First-principles data

Within BLYP, a neutral vacancy on the germanium sublattice (site 1 of 2) in Si2CGe (P3m1) (32-site supercell) is found to have a near-Fermi-level density of states (DOS, window half-width ≈ 0.4 eV) of 0.158 states/eV per atom. A neutral vacancy on the hydrogen sublattice in delta-titanium(II) hydride (Fm-3m) (48-site supercell) was studied in r2SCAN, where its near-Fermi-level density of states (DOS, window half-width ≈ 0.4 eV) equals 0.460 states/eV per atom. Within PBE+D3(BJ), sulfur-site arsenic (next to 3 W) in TaWS2Se2 (P3m1) (12.5% As doping, -2.4% biaxial strain in the (0001) plane) is found to have a near-Fermi-level density of states (DOS, window half-width ≈ 0.4 eV) of 0.501 states/eV per atom. MoCoSi (F-43m) was studied in revPBE (remark: doubtful), where its near-Fermi-level density of states (DOS, window half-width ≈ 0.4 eV) equals 1.126 states/eV per atom and its spin polarisation of the electronic states near the Fermi level equals 7.67 %. Pt2Ni3 (C2/m) was studied in LDA, where its near-Fermi-level density of states (DOS, window half-width ≈ 0.4 eV) equals 1.530 states/eV per atom, its spin polarisation of the electronic states near the Fermi level equals -39.34 % and its highest spin magnetic moment among all atomic sites equals 0.670 μ_B. Within r2SCAN, PbSiGe2 (Pmn21) is found to have a near-Fermi-level density of states (DOS, window half-width ≈ 0.4 eV) of 0.104 states/eV per atom. A neutral B interstitial in FeB-type TiSi (Pnma) (32-atom cell) was studied in PBE, where its near-Fermi-level density of states (DOS, window half-width ≈ 0.4 eV) equals 0.422 states/eV per atom. Within r2SCAN, CuAu7 (Fm-3m) is found to have a near-Fermi-level density of states (DOS, window half-width ≈ 0.4 eV) of 0.297 states/eV per atom.